Simulation summary

crystal	case	theory	remark	result
Si in place of Ru at the Σ = 7 (321) symmetric tilt grain boundary (tilt axis [-111]) in CsCl-type RuAl	solute at the most compressed Ru site of the GB, 1 atom per 1.00 nm²	DFT (r2SCAN)	not checked against measurements	E_seg relative to a substitutional site in bulk RuAl (negative if bound) -1.05 eV
P substituting for Ru at the coincidence interface of RuAl(110) with Ti-terminated TiN(111)	substituting for Ru 1.5 Å from the interface plane, one solute atom per 1.64 nm², matched at 13:21 surface cells, rotated by 11.3°, TiN strained by 1.7% and -1.2%	DFT (r2SCAN)	not checked against measurements; an idealized interface, with no sites tried inside the TiN; the solute has traded sites with a host atom; the solute relaxes over 1 Å off that site	E_seg relative to a substitutional site in bulk RuAl (negative if bound) -0.79 eV
Mo on the Al site at the coincidence interface between RuAl(110) and O-terminated α-quartz SiO2(0001)	most open Al site, solute density 1/1.26 nm⁻², coincidence cell 10:6, twist 0°, ε(SiO2) = 1.1%, -1%	DFT (r2SCAN)	not checked against measurements; an idealized interface, with no sites tried inside the SiO2; the partner has distorted; may not be fully relaxed; the host has moments that may be an artifact; the interface was relaxed in a higher electronic state	E_seg relative to a substitutional site in bulk RuAl (negative if bound) 0.69 eV
Ti on the Ru site at the coincidence interface between RuAl(110) and Ta-terminated TaN(0001) in the WC structure	interfacial solute density of one atom per 1.51 nm², 6:10 surface cells in coincidence at 24.7°, TaN side strained by 1.6% and -0.5%	DFT (r2SCAN)	not checked against measurements; an idealized interface, with no sites tried inside the TaN	energy change on moving the solute from a substitutional site in bulk RuAl to the most stable segregation site 0.08 eV